Simulation summary

AlTe [Fm-3m, cubic], -0.75% [001] uniaxial strain
functional: PBEsol
frequency of the lowest Γ-point optical mode (negative values denote imaginary frequencies): 146.1 cm-1

In2PbGeTe2 [Cm, monoclinic], (001) biaxial strain, ε = +3%
functional: rVV10
frequency of the lowest Γ-point optical mode (negative values denote imaginary frequencies): 24.31 cm-1

GeSn3S7Se [P3m1, trigonal], in the unit cell of HfSn3S7Se
functional: r2SCAN+rVV10
frequency of the lowest Γ-point optical mode (negative values denote imaginary frequencies): 16.66 cm-1

NbRuIrCo [Pmmm], +1.6% biaxial strain in the (001) plane, other dimensions held
functional: MACE-MPA-0 (machine-learned potential)
frequency of the lowest Γ-point optical mode (negative values denote imaginary frequencies): 95.19 cm-1